Formula & Space group & Method & Wire-grid polarisation extinction ratio for 365 nm light [dB] & Transmission of the wire grid at 365 nm [%] \\
\hline
Mn2FeSn3 & Cmmm & Meep, on r²SCAN & 30.7 & 66 \\